- 4H-SiC (P63mc), As on Si's site next to Be on Si's site, 4H polytype, charge -1, on the Si site with 4 C at 1.89 to 1.90 Å, atom: C with 2 Si at 1.86 Å, 1 As at 1.88 Å and 1 Be at 1.91 Å, 1.9 Å from the defect: r2SCAN net Bader charge on C in the ground state -2.19 e, shift in the QTAIM atomic charge of C from its value in the defect-free crystal 0.54 e
- the gas-phase protolysis RhCl(PF3)2 + HN(CH3)2 → Rh(N(CH3)2)(PF3)2 + HCl: ωB97X-D3(BJ) R_Rh–Cl (reacting bond in reactant 1) 2.26 angstrom, first-reactant Mayer bond order for the Rh–Cl bond that undergoes reaction 0.86, Hirshfeld charge q_Rh in reactant 1 0.13 e, internuclear distance of the reacting H–N bond in the second reactant 1.01 angstrom, Mayer bond order of the reacting H-N bond in the second reactant 0.98
- pristine amorphous Al₂O₃ surface, recoil ejection of Al from the surface, Al recoil perpendicular to and away from the surface, site 1.23 Å below the outermost atom, 4 Al–O surface bonds, cell area 1.11 nm², 0 K: r²SCAN+rVV10 on r²SCAN geometries (remark: not checked against measurements; a learned potential made the glass) neutral Al removal energy at frozen geometry 15.46 eV
- wurtzite GaN (P63mc), Li on Ga's site next to interstitial Be, charge +1, spin 1/2, about Cs symmetry, nucleus: Ga with 4 N at 1.94 to 1.95 Å, 4.73 Å from the atom with the most spin, mean of 2 alike: HSE06 (remark: the isotropic part lacks core polarization) ⁶⁹Ga isotropic hyperfine coupling -5.77 MHz, axial hyperfine coupling constant b of ⁶⁹Ga (with A∥ = a + 2b) 2.18 MHz
- amorphous In-Ga-Zn oxide (In:Ga:Zn = 2:1:3), In atom (bonded to 5 O; 2.55 Å from the defect) at interstitial H (charge +1; as a hydroxyl; nearest metals In at 2.5 Å, In at 2.6 Å, Ga at 2.6 Å, Zn at 2.7 Å and In at 2.7 Å): r2SCAN (remark: not checked against measurements; a learned potential made the glass; without the cell's charged background, about 0.2 eV higher per unit of positive charge; with the core hole its sign may differ) initial-state indium 1s core-electron binding energy minus its mean value in the film without defects 0.33 eV, In 1s binding energy shift in the initial-state approximation, relative to the same atom without the defect 0.21 eV
- ordered Hf₀.₅Zr₀.₅O₂ (Pc, #7), Nᵢ center, M_tot = 1 μ_B at q = +4, M_tot = 0 μ_B at q = +3, metastable state at q = +4: DD-r²SCAN (remark: one charge is never the lowest (negative U); the host itself traps this carrier about as well) E(4+/3+) - E_VBM 0.58 eV, E_CBM - E(4+/3+) 5.75 eV
- a regular O atom near the interface of SiO2 on 4H-SiC(1-100), 1.1 Å into the amorphous SiO2 from interface 1, total charge +1, reaction: H in a bond of the channel → H on the interface's O: r2SCAN (remark: one path at one site in one model; only H's modes are counted; not checked against measurements) ΔZPE of the forward barrier for H -0.116 eV, ZPE correction to Ea,fwd with D in place of H -0.082 eV, ZPE correction to the reverse activation energy (H) -0.148 eV, ΔZPE of the reverse barrier with deuterium -0.104 eV, zero-point energy of the products minus that of the reactants, with hydrogen 0.031 eV, ZPE correction to the reaction energy (D) 0.022 eV
- an interstitial O2 molecule in amorphous InGaZnO4 (cooled at 270 K/ps), mean over sites beside voids: r2SCAN (remark: a learned potential made the glass; not checked against measurements; it may sooner change its charge at most sites; a lower hop is often missed; one hop doesn't show how mobile it is) lowest Em (single O₂ hop, q = 0) 1.50 eV
- clean Co(0001), C atom (bonded to 2 H, N and C; one of 3 alike) of intact adsorbed NEt3, at a coverage of 1.19/nm²: r²SCAN ΔSCF on r²SCAN+rVV10 geometries (remark: its lab check passed, but had no case like this; the hole is probably overscreened in this small cell) binding energy of the C 1s photoemission line (zero at the Fermi level, calibrated using one measured line) 285.89 eV
- transition state for conversion of WOFI₃ and HI into WOI₄ and HF by homogeneous vapor-phase protonolysis, singlet PES: ωB97X-D3(BJ) imaginary frequency magnitude 695 cm-1, overall charge on the first reactant's atoms by Hirshfeld (stockholder) partitioning -0.12 e
- OH-covered β-Ga₂O₃(010) (terminal hydroxyl density 5.8 nm⁻², bridging hydroxyl density 5.8 nm⁻²), Cl atom (in Cl3Ti; bonded to Ti; one of 2 alike) of the adsorbed product of the step O-H* + TiCl4 → O-TiCl3* + HCl, at a coverage of 0.73/nm²: r²SCAN ΔSCF on r²SCAN+rVV10 geometries (remark: its lab check passed, but had no case like this; the product may have lower forms) Cl 2p3/2 binding energy (referenced to the vacuum level of the adsorbate-free surface, calibrated to one measured line) 203.56 eV
- perovskite BaZrO3 with 1 Sc for Zr and 1 Nb for Zr in 8 formula units, lowest arrangement found, stress-free, space group C2/m, pseudocubic axes a ≤ b ≤ c, single domain at 0 K and fixed strain: r²SCAN+rVV10 with PBEsol's Born charges and ε∞ (remark: this method missed its lab check; its symmetry isn't settled) lowest principal static k-value 49.7, middle principal value of the diagonalised static permittivity tensor 68.6, max. principal static k-value 69.3
- rutile stannic oxide, V_Sn–Ta_Sn complex, charge -2, spin 1/2, about C1 symmetry, nucleus: Sn with 6 O at 2.06 to 2.08 Å, 3.57 Å from the atom with the most spin: HSE06 (remark: the isotropic part lacks core polarization) A(¹¹⁹Sn) principal value (smallest in magnitude) 21.0 MHz, ¹¹⁹Sn hyperfine A-tensor eigenvalue with the second-largest absolute value 22.9 MHz, tin-119 hyperfine tensor eigenvalue with the largest absolute value 24.1 MHz
- amorphous In-Ga oxide (In:Ga = 1:1), In atom (bonded to 5 O and 1 H; to 5 O without the defect; 1.99 Å from the defect) at an O vacancy holding one H (charge -1; as H on metal; the missing O was bonded to 1 In and 2 Ga; nearest metals Ga at 1.6 Å, Ga at 1.6 Å, In at 2.3 Å, In at 3.4 Å and Ga at 3.6 Å): r2SCAN (remark: not checked against measurements; a learned potential made the glass; metals trap two of the electrons, and in HSE06 such forms are almost never as stable as charge +1; without the cell's charged background, about 0.2 eV higher per unit of positive charge; with the core hole its sign may differ) initial-state indium 1s core-electron binding energy minus its mean value in the film without defects 0.21 eV, In 1s binding energy shift in the initial-state approximation, relative to the same atom without the defect -0.23 eV
- alpha-cristobalite SiO₂ (101) surface, single silanol coverage 4.9 /nm², reaction O-Mn(C5H5)* + HCOOH → O-Mn(O2CH)* + CpH (co-reactant's ligand exchange; following O-H* + MnCp2 → O-Mn(C5H5)* + CpH; the grafted Mn is bonded to one O and one OH of the surface), slab model with a 1.63 nm² lateral cell: transition-state theory on ωB97M-V//r²SCAN+rVV10 (remark: r2SCAN+rVV10 missed its lab check on barriers; the reference surface isn't in its lowest form; the reference surface relaxed to a lower form; the surface rearranged as it relaxed) log10 of the gas-surface reaction rate in s⁻¹ per free site at a reactant gas pressure of 1 Torr and 300 °C 4.4, log10 of the gas-surface reaction rate in s⁻¹ per free site at a reactant gas pressure of 1 Torr and 400 °C 3.9, log10(k/s⁻¹) from the adsorbed state at 100 °C 6.1, log10(k/s⁻¹) from the adsorbed state at 200 °C 7.6, log10(k/s⁻¹) from the adsorbed state at 300 °C 8.5, log10(k/s⁻¹) from the adsorbed state at 400 °C 9.2
- adsorbed 2-atom Ta cluster on hydroxylated monoclinic-phase HfO₂(1̄11) carrying 2.3 terminal and 2.3 bridging OH per nm², lowest-energy motif found, surface reactions not excluded: PBEsol (remark: the same calculation in r2SCAN+rVV10 missed its lab check; may include a change of the surface itself; it reacts with the surface, and a lower structure may well be missing) energy gain per atom on clustering of isolated adatoms (positive if clustering is favorable) 1.22 eV